First-principles data

PBEsol on r2SCAN geometries predicts that the recoil ejection of CuCl from the surface of initially bare Cu(110), then modified (added Cl: 8.4 per nm²) (kick along the outward normal to the group CuCl as a whole with ligands that it shared with its neighbours, which has 7 Cu-Cu, 1 Cu-Cl and 2 Cl-Cu bonds to the surface and whose Cu lies 1.82 Å below the highest atom, 0.72 nm² cell at 0 K) (remark: the same calculation in r2SCAN missed its lab check on differences between elements' cohesive energies) has an energy cost of removing a neutral CuCl group with both fragment and surface held rigid of 4.24 eV.
RPBE on r2SCAN geometries gives the recoil ejection of H3O from the surface of initially bare amorphous HfO2, then modified (added HBr: 10.0 per nm²) (kick along the outward normal to the group H3O as a whole, which has no covalent bonds to the surface and whose O lies 1.36 Å below the highest atom, 1.19 nm² cell at 0 K) (remark: not checked against measurements; it's an ion on the surface but leaves neutral, so this includes moving an electron; a learned potential made the glass) an energy cost of removing a neutral H3O group with both fragment and surface held rigid of 4.71 eV.